Formula  Symmetry  Theory  Result
Mg2TlGa  Fm-3m, #225  DFT (r2SCAN)  density 6.28 g/cm³; energy above competing phases 76 meV/atom; cohesive energy 2.13 eV/atom; states at Fermi level 0.32 per eV per atom
Ge4HBr3·2H2O  P1, #1  r2SCAN+rVV10  density 3.62 g/cm³; energy above competing phases 66 meV/atom; cohesive energy 3.31 eV/atom
C15 Laves phase BaRh2  -  r2SCAN+rVV10  density 9.55 g/cm³; energy above competing phases -4 meV/atom; cohesive energy 4.78 eV/atom; states at Fermi level 0.80 per eV per atom
ScZrP  Pnma  DFT (PBEsol)  density 5.24 g/cm³; states at Fermi level 0.76 per eV per atom
ThTe5  P4/mcc, #124  r2SCAN+rVV10  density 6.76 g/cm³; cohesive energy 3.72 eV/atom; states at Fermi level 0.608 per eV per atom
PbMgF6  R-3, #148  r2SCAN+rVV10  density 5.47 g/cm³; energy above competing phases -23 meV/atom; cohesive energy 4.07 eV/atom
LiMgSiPN4  I-4, #82  r2SCAN+rVV10  density 3.09 g/cm³; energy above competing phases 6 meV/atom; cohesive energy 5.09 eV/atom
PtRhO2  R-3m, #166  DFT (r2SCAN)  density 11.54 g/cm³; energy above competing phases 4 meV/atom; cohesive energy 4.91 eV/atom; states at Fermi level 0.09 per eV per atom